Relaxed structures from a DFT study of an As vacancy near the interface of Al2O3 on In0.5Ga0.5As(110)

They can include metastable forms and reference structures, such as a clean host or a free molecule. Learned potentials proposed many of the starting structures, and made any amorphous part.

A periodic cell (Al120As107Ga60H8In48O180, charge -1), relaxed in HSE06:
523
Lattice="11.849 12.4576 0 -11.849 12.4576 0 0.4713 -0.3127 30.4117" pbc="T T T"
As 1.719 16.601 0.147
As 1.701 4.145 0.166
As 1.686 8.235 0.21
As -4.431 8.264 0.221
As 7.396 8.265 0.189
As 1.704 20.69 0.182
As 1.684 12.449 0.324
As -10.158 12.452 0.311
As -3.987 16.601 0.422
As 7.859 16.581 0.449
Ga 3.158 6.194 0.496
Ga 3.174 18.652 0.498
Ga -2.718 14.371 0.644
Ga 9.128 14.354 0.644
Ga -2.909 18.915 0.648
Ga -2.903 6.447 0.694
Ga 8.989 10.02 0.724
Ga -2.849 10.032 0.766
Ga -9.045 10.305 0.798
Ga 2.782 10.31 0.835
As 7.802 12.275 0.834
As -4.031 12.284 0.859
Ga -9.014 14.573 0.852
Ga 2.831 14.568 0.868
H -3.206 12.313 2.132
H 8.631 12.284 2.105
In 0.301 4.131 2.382
In 0.305 16.596 2.355
In 0.349 20.681 2.428
In -5.718 8.219 2.507
In 0.34 8.217 2.462
In 6.123 8.218 2.482
In -11.608 12.36 2.499
In 0.243 12.368 2.513
In -5.66 16.627 2.503
In 6.19 16.621 2.531
As -1.337 18.662 2.53
As -1.285 2.032 2.618
As -1.341 6.194 2.578
As 4.512 6.169 2.583
As -7.369 10.267 2.598
As 4.476 10.265 2.609
As -1.284 14.5 2.618
As -7.309 14.576 2.607
As 4.535 14.576 2.63
As 4.519 18.626 2.594
As -1.325 22.701 2.622
As -1.319 10.248 2.663
In -5.929 12.398 2.717
In 5.915 12.399 2.709
As 1.77 4.117 4.596
As -4.131 8.242 4.612
As 1.812 8.216 4.638
As 7.718 8.244 4.577
Ga 9.084 10.314 4.648
As -10.044 12.398 4.624
As 1.806 12.401 4.633
Ga -2.76 14.478 4.642
Ga 9.094 14.473 4.645
As -4.099 16.567 4.607
As 1.772 16.577 4.577
As 7.75 16.562 4.636
Ga -2.724 18.646 4.616
As 1.818 20.676 4.609
Ga -2.726 6.184 4.662
Ga 3.205 6.151 4.659
Ga -8.699 10.306 4.685
Ga -2.765 10.312 4.68
Ga 3.145 10.304 4.693
As -4.16 12.401 4.676
As 7.687 12.401 4.665
Ga -8.701 14.51 4.673
Ga 3.147 14.511 4.701
Ga 3.207 18.609 4.667
As -1.38 2.015 6.71
In 0.213 4.096 6.708
As -1.384 6.169 6.746
As 4.557 6.163 6.714
In -5.699 8.232 6.715
In 0.209 8.24 6.71
In 6.149 8.238 6.679
As -7.288 10.318 6.71
As -1.378 10.326 6.724
As 4.558 10.32 6.709
In -11.624 12.406 6.715
In 0.214 12.407 6.707
As -7.304 14.485 6.714
As -1.389 14.473 6.709
In -5.693 16.554 6.698
In 0.205 16.552 6.673
In 6.158 16.551 6.728
As -1.382 18.631 6.699
As 4.555 18.617 6.73
In 0.209 20.703 6.67
As -1.376 22.792 6.692
In -5.709 12.406 6.783
In 6.135 12.411 6.772
As 4.539 14.489 6.756
As 7.759 8.256 8.746
As 1.797 4.097 8.807
Ga -2.733 6.163 8.84
Ga 3.173 6.168 8.76
As -4.104 8.236 8.797
As 1.799 8.243 8.795
Ga -8.664 10.314 8.76
Ga -2.735 10.312 8.795
Ga 3.175 10.316 8.755
Ga 9.114 10.34 8.759
As -10.033 12.397 8.8
As -4.097 12.393 8.834
As 1.81 12.4 8.781
As 7.741 12.412 8.825
Ga -8.678 14.483 8.774
Ga -2.739 14.473 8.798
Ga 3.167 14.487 8.831
Ga 9.122 14.477 8.797
As -4.101 16.548 8.777
As 7.746 16.544 8.814
As 1.788 16.552 8.771
Ga -2.739 18.628 8.782
Ga 3.168 18.622 8.775
As 1.803 20.704 8.751
As 4.584 6.18 10.775
In 6.164 8.253 10.819
As -7.268 10.305 10.793
As -1.367 10.304 10.85
As 4.571 10.329 10.777
As -7.274 14.463 10.804
As 4.558 18.609 10.819
In 0.217 20.716 10.839
As -1.364 22.807 10.81
As -1.343 2.033 10.852
In 0.249 4.103 10.947
As -1.362 6.161 10.922
In -5.684 8.213 10.89
In 0.241 8.232 10.92
In -11.596 12.413 10.917
In -5.692 12.389 10.914
In 0.213 12.398 10.858
In 6.133 12.432 10.9
As -1.382 14.474 10.873
As 4.531 14.492 10.918
In 0.217 16.54 10.871
In 6.169 16.544 10.91
In -5.693 16.551 10.86
As -1.365 18.626 10.856
Ga 3.247 6.141 12.83
Ga -8.617 10.326 12.847
Ga 3.193 10.298 12.813
Ga 9.051 10.383 12.821
As 7.762 8.257 12.888
Ga -2.787 10.287 12.877
As 1.819 12.365 12.923
Ga -8.594 14.477 12.877
As 1.817 16.545 12.947
Ga -2.735 18.63 12.933
Ga 3.18 18.62 12.857
As 1.835 20.713 12.887
As 1.88 4.089 13.001
As -4.094 8.174 12.98
As 1.841 8.219 12.995
As -10.005 12.389 13.013
As -4.113 12.39 12.994
As 7.743 12.489 12.957
Ga -2.764 14.463 12.952
Ga 3.175 14.461 13.018
Ga 9.193 14.504 12.954
As -4.117 16.559 12.953
As 7.754 16.557 13.008
Ga -2.654 6.137 13.064
As 4.703 10.386 14.727
As -7.139 10.356 14.803
As -1.1 2.26 14.92
As 4.557 6.18 14.908
In 6.136 8.22 14.933
As -1.481 10.241 14.939
In 0.07 12.317 14.872
As -7.22 14.403 14.947
In 0.207 20.788 14.942
As -1.467 22.761 14.861
In -5.739 8.177 15.034
In 11.923 12.399 15.019
As -1.34 14.471 14.99
In -5.734 16.532 15.035
In 0.229 16.538 15.027
In 6.064 16.551 15.048
As -1.337 18.644 15.003
As 4.446 18.62 14.959
As -1.142 6.03 15.11
In 0.238 8.299 15.135
In 6.228 12.453 15.123
In -5.504 12.401 15.246
As 4.497 14.485 15.156
In 1.105 4.424 15.555
Ga -9.353 14.566 16.196
Ga 2.621 6.512 16.454
Ga 9.031 14.096 16.466
Ga -8.602 10.278 16.72
Ga 3.359 10.611 16.709
Ga 2.662 18.884 16.67
Ga 8.929 10.174 16.844
As 1.696 12.427 16.883
As 7.951 16.341 16.922
Ga -2.926 10.205 16.962
Ga 2.816 14.545 17.048
As -3.9 16.267 16.951
Ga -2.801 18.454 16.997
Ga -2.635 6.075 17.06
As 7.582 8.026 17.106
As -9.961 12.324 17.082
As 1.533 20.987 17.124
As -4.239 8.011 17.189
As 1.871 8.748 17.207
As 7.695 12.303 17.314
Ga -2.236 14.18 17.317
As 1.5 16.733 17.314
As -4.035 12.402 17.433
H -7.583 10.394 17.93
H 4.394 10.948 17.877
O 3.354 6.322 18.23
H 7.166 16.181 18.205
H -4.743 16.459 18.19
O 3.61 19.002 18.319
O -1.595 22.403 18.27
O -1.578 9.915 18.356
O -1.042 15.277 18.464
O -1.786 5.702 18.782
O 10.756 12.937 18.889
O 3.342 13.886 18.932
O -1.889 18.019 18.859
O -1.394 12.926 18.979
Al -0.543 16.892 19.137
Al 10.894 11.288 19.207
O 4.95 16.453 19.161
O 0.037 3.135 19.317
Al 3.615 7.793 19.284
Al -0.969 11.306 19.254
Al -9.119 12.634 19.34
Al 2.029 12.56 19.281
O -6.73 16.403 19.289
Al 3.903 5.187 19.387
O 4.985 8.981 19.415
Al 3.754 17.66 19.411
Al 6.895 8.437 19.521
Al -0.67 4.629 19.608
O -6.716 8.871 19.589
O 7.897 9.866 19.584
O -7.623 13.571 19.556
Al 3.803 20.197 19.579
Al -4.814 8.32 19.657
O 0.709 11.157 19.707
Al -2.243 21.541 19.71
Al -2.188 9.046 19.808
O -3.875 9.796 19.769
O -3.226 20.11 19.825
Al -0.235 1.555 19.889
O -3.124 7.556 19.915
Al -0.75 14.263 19.963
Al 3.987 15.085 20.032
O -5.714 11.47 20.083
O 6.186 11.568 20.061
O 2.808 4.038 20.182
Al 4.769 10.569 20.211
O -8.686 11.05 20.181
O 3.102 11.199 20.169
Al -2.88 18.511 20.249
O 0.397 23.283 20.186
O 1.493 1.067 20.341
O 4.482 6.561 20.328
O 1.028 13.783 20.287
Al -7.706 15.184 20.277
O 2.733 16.486 20.258
O 2.22 20.699 20.311
Al -2.868 5.891 20.358
O 2.167 8.254 20.372
Al -7.026 10.414 20.37
O 5.894 14.717 20.445
Al 6.188 16.431 20.44
O 0.654 18.082 20.392
O -4.605 5.372 20.534
O 0.586 5.638 20.54
Al 1.786 10.027 20.473
Al -5.934 13.114 20.614
Al -5.537 16.488 20.621
O -4.501 17.863 20.583
O 4.436 18.869 20.562
Al 1.826 22.433 20.566
O -0.65 8.501 20.748
O 9.855 10.708 20.717
Al 8.012 11.153 20.727
O -0.999 16.045 20.749
O -0.702 20.867 20.66
O -1.958 4.271 20.776
O -1.836 10.728 20.791
Al -3.977 11.196 20.765
Al 6.282 13.105 20.805
Al 0.698 19.783 20.873
Al 0.697 7.373 21.02
O -5.89 14.841 21.021
O -4.054 12.966 21.06
O 8.033 12.968 21.08
O 6.568 8.01 21.311
O -5.203 7.885 21.427
Al 1.682 4.527 21.47
Al 5.772 6.434 21.545
Al 1.624 17.047 21.512
O -1.089 1.288 21.596
O -1.347 13.632 21.644
Al 5.88 18.726 21.62
O 3.484 14.558 21.706
Al 1.789 14.226 21.798
Al -0.593 22.481 21.787
Al 1.913 1.739 21.9
O -8.337 14.794 21.916
O -6.524 17.133 21.918
O -2.055 18.405 21.858
Al -0.733 9.98 22.009
O 4.881 10.188 22.031
O 5.399 16.899 21.965
O 1.127 9.952 22.133
O -6.913 10.073 22.149
O -6.83 12.78 22.094
O 5.2 12.862 22.109
Al 9.046 13.903 22.147
O -2.352 6.194 22.197
Al -3.039 13.838 22.159
Al -1.73 16.659 22.239
O 1.262 22.252 22.215
O 0.982 3.151 22.415
O -4.163 10.451 22.422
O 7.657 10.485 22.361
Al -2.066 4.443 22.501
Al 6.35 9.28 22.503
O 1.07 15.644 22.524
Al -5.412 9.175 22.594
O -3.206 15.596 22.587
O 2.537 5.391 22.744
O 8.588 15.553 22.745
O 2.588 17.856 22.744
O 0.542 19.466 22.683
O 0.475 7.078 22.801
Al -1.241 19.68 22.929
Al -0.509 12.922 23.027
Al 11.47 12.92 23.024
O -10.428 12.954 23.048
O 1.309 12.971 22.972
Al -6.962 14.407 23.027
Al 4.743 14.388 23.037
O 5.039 6.701 23.114
Al -1.311 7.253 23.147
O -1.378 21.41 23.089
O 11.073 11.278 23.174
Al 4.69 11.573 23.214
O 5.159 19.008 23.196
O -1.472 8.961 23.263
O -0.849 11.28 23.323
Al -7.129 11.522 23.264
Al 4.275 5.075 23.372
Al 4.282 17.448 23.372
O 8.924 12.908 23.645
Al 1.891 9.671 23.704
O -2.988 12.893 23.674
O -0.802 16.83 23.714
O -0.841 4.43 23.762
O 2.784 8.177 23.85
Al 1.992 22.088 23.767
Al 1.898 6.604 23.943
Al 7.905 11.404 23.892
O -5.396 14.374 23.942
Al 1.927 19.059 23.904
O 2.883 20.593 23.896
Al -3.946 11.379 23.955
O 6.331 14.352 23.977
O 6.066 8.756 24.144
O 3.179 10.839 24.13
Al -4.297 15.749 24.121
O 4.206 15.836 24.07
O -7.482 15.93 24.103
O -5.714 8.667 24.233
O -8.62 10.871 24.183
O 6.193 11.643 24.177
O -5.645 11.66 24.207
O 3.983 13.149 24.166
Al 7.459 15.668 24.214
O -0.725 1.586 24.329
Al 0.377 3.03 24.263
O -7.755 13.243 24.28
Al 0.384 15.455 24.292
Al 4.439 7.71 24.394
O -0.756 14.034 24.357
Al 4.511 20.049 24.448
Al 2.241 13.041 24.49
Al -1.118 22.542 24.494
Al -1.163 10.106 24.648
Al -9.506 13.091 24.557
O -4.92 17.232 24.641
O -1.738 19.229 24.565
O 6.848 17.157 24.736
O -1.707 6.802 24.785
O 2.038 2.322 24.922
O 3.555 6.047 24.911
O 0.662 9.741 24.938
O 8.86 10.309 24.877
O 3.584 18.436 24.941
O 0.695 22.178 24.913
O -3.006 10.337 25.008
O 1.982 14.703 24.985
Al -2.431 13.721 25.208
Al 9.455 13.726 25.201
Al -0.661 17.826 25.212
Al -0.653 5.363 25.325
Al 5.914 13.041 25.308
Al -5.92 13.086 25.316
O 0.889 6.38 25.442
O 8.746 15.345 25.399
O -3.078 15.369 25.351
O 0.872 18.86 25.373
Al 3.633 15.221 25.603
Al -8.127 15.258 25.574
O 0.198 3.841 25.848
Al 6.515 8.525 25.848
O 0.187 16.326 25.836
Al 3.287 11.03 25.948
O 7.683 12.881 25.937
Al -5.326 8.472 25.956
Al -8.53 11.053 26.006
O 2.014 12.254 26.039
O -4.167 12.905 25.967
O -4.352 19.496 26.029
O 4.779 8.213 26.105
O -9.786 12.297 26.083
Al -2.601 19.534 26.086
O -4.355 6.978 26.156
O -7.056 8.15 26.164
Al -2.611 7.022 26.28
O -6.922 11.501 26.346
O 4.893 11.492 26.301
Al -5.012 17.788 26.271
O -1.095 22.826 26.297
O -1.104 10.301 26.433
O 4.953 14.235 26.361
O -6.823 14.291 26.401
Al 6.803 17.738 26.359
Al 3.761 5.62 26.636
O 2.988 3.992 26.738
Al 8.975 10.131 26.699
O -1.7 18.138 26.703
Al 3.747 18.053 26.675
Al 0.622 22.427 26.742
O -1.701 5.606 26.828
O 2.502 9.726 26.841
Al 0.638 9.95 26.793
Al -2.896 10.097 26.825
O 2.952 16.432 26.759
O 2.502 22.19 26.834
O 7.117 9.839 26.854
O -1.82 13.845 26.86
O 10.071 13.851 26.851
O -4.74 9.8 26.955
O 5.358 5.48 27.052
Al -2.914 15.506 27.136
O 5.328 17.886 27.149
Al 1.144 19.283 27.117
Al 1.312 3.656 27.212
Al 1.171 6.809 27.181
Al 8.96 15.486 27.18
Al 1.268 16.134 27.221
O -2.418 20.864 27.221
O 2.89 6.969 27.446
O -2.435 8.375 27.374
O 2.856 19.422 27.434
Al 3.718 8.577 27.517
O 7.696 16.73 27.537
O -4.156 16.77 27.481
Al 3.696 21.028 27.534
O 0.292 8.271 27.611
O 0.27 20.749 27.552
Al -6.104 10.74 27.72
Al 5.746 10.727 27.659
Al -3.938 12.801 27.727
Al 7.899 12.775 27.701
O 0.942 1.975 27.812
Al 1.731 12.788 27.81
O 0.904 14.442 27.798
Al -10.087 12.775 27.873
O 0.698 17.735 27.925
O 0.734 5.242 27.956
O -2.8 11.463 28.015
O 0.486 11.469 27.974
O 9.057 11.452 27.952
O 0.48 23.919 27.953
Al -6.884 13.682 28.123
Al 4.93 13.651 28.098
Al -0.769 1.829 28.206
Al -0.805 14.313 28.197
O -1.455 3.47 28.326
O -5.567 12.335 28.332
O 6.263 12.32 28.282
O -8.45 13.021 28.284
O 3.356 13.012 28.259
O 8.034 14.407 28.287
O -3.834 14.452 28.271
O -1.48 15.97 28.256
Al -1.044 17.678 28.283
Al -0.993 5.172 28.389
O -7.143 9.593 28.49
O 4.744 9.579 28.465
Al -1.226 20.72 28.567
Al -1.179 8.253 28.665
Al -1.139 11.482 28.788
Al 10.7 11.473 28.759
Al 6.951 15.726 28.902
Al -4.904 15.783 28.871
O -6.417 15.027 29.093
O 5.429 14.979 29.071
O -1.367 19.071 29.295
O -1.304 6.588 29.379
O -1.241 9.822 29.517
O -1.156 13.183 29.482
O 10.701 13.153 29.48
O -1.273 22.264 29.461
H 4.701 5.892 29.755
H 4.731 18.35 29.772
